{"compound": "Ti3IrCo2", "space_group": "P-3m1", "system": "Mn substituting for Co (site 2 of 3), 1 in 12", "method": "PET-OMat-S (machine-learned potential)", "ΔE_sub [eV]": -0.2}
{"compound": "Mo3Ge4Si2", "space_group": "C2/m", "system": "In substituting for Ge (next to 3 Ge, 5 Mo and 2 Si), 1 in 12", "method": "HSE06", "ΔE_sub [eV]": 1.3}
{"compound": "Pb4SnS5", "space_group": "C2/m", "system": "P substituting for S (next to 5 Pb and 1 Sn), 1 in 15", "method": "r²SCAN+rVV10", "remark": "doubtful: it includes the strain energy of another functional's geometry", "ΔE_sub [eV]": 1.4}
{"compound": "wurtzite ZnSe", "space_group": "P63mc", "system": "zinc-site calcium (Ca_{Zn}), 1/24 substitution", "method": "r²SCAN", "ΔE_sub [eV]": -1.8}
{"compound": "Pd9Au2Zn", "space_group": "P4/mmm", "system": "palladium-site platinum (Pt_{Pd}) (site 2 of 4), 1/36 substitution", "method": "HSE06", "remark": "doubtful: it includes the strain energy of another functional's geometry", "ΔE_sub [eV]": 0.1}
{"compound": "Cd6HgSeTe6", "space_group": "R3m", "system": "Br substituting for Te (site 4 of 6), 1 in 18", "method": "HSE06", "remark": "doubtful: it includes the strain energy of another functional's geometry", "ΔE_sub [eV]": 0.3}
{"compound": "CdZnSSe", "space_group": "Pmn21", "system": "As substituting for Se, 1 in 8", "method": "PET-OMat-S+D3(BJ) (machine-learned potential)", "ΔE_sub [eV]": 1.7}
{"compound": "β-B3Si", "system": "silicon-site vanadium (site 1 of 2), 1/8 substitution", "method": "HSE06", "ΔE_sub [eV]": 2.0}
{"compound": "AuAg2", "space_group": "P-62m", "system": "Cu substituting for Au (site 1 of 2), 1 in 9", "method": "PET-MAD-S 1.6 (machine-learned potential)", "ΔE_sub [eV]": 0.4}
{"compound": "BaPtSnGe2", "space_group": "I4mm", "system": "platinum-site palladium (Pd_{Pt}), 1/5 substitution", "method": "LDA", "remark": "doubtful: it includes the strain energy of another functional's geometry", "ΔE_sub [eV]": 0.3}
{"compound": "Li2CoGeS4", "space_group": "Pc", "system": "sulfur-site arsenic (As_{S}) (site 1 of 4), 1/16 substitution", "method": "r²SCAN+rVV10", "remark": "doubtful: it includes the strain energy of another functional's geometry", "ΔE_sub [eV]": 2.5}
{"compound": "TiPt4Pd3Si8", "space_group": "Pm", "system": "platinum-site ruthenium (Ru_{Pt}) (site 3 of 4), 1/8 substitution", "method": "PET-OMat-S (machine-learned potential)", "ΔE_sub [eV]": 0.1}
{"compound": "Hf2Zr2WC5", "space_group": "R3m", "system": "Mo substituting for Hf (site 2 of 2), 1 in 6", "method": "r²SCAN", "remark": "doubtful: the cells may differ in a second way, such as a distortion that only some of them made, so their differences needn't come from the stated change", "ΔE_sub [eV]": 2.3}
{"compound": "Ti3Ir2Ge3", "space_group": "P-62m", "system": "Al substituting for Ge, 1 in 9", "method": "LDA", "remark": "doubtful: it includes the strain energy of another functional's geometry", "ΔE_sub [eV]": -0.1}
{"compound": "Pt3NiAl4", "space_group": "P4/mmm", "system": "platinum-site copper (Cu_{Pt}) (14-fold site), 1/12 substitution", "method": "GAM", "remark": "doubtful: it includes the strain energy of another functional's geometry", "ΔE_sub [eV]": 1.2}
{"compound": "Sr3MnN3", "space_group": "P63/m", "system": "nitrogen-site sulfur (S_{N}), 1/12 substitution", "method": "PBEsol", "ΔE_sub [eV]": -0.5}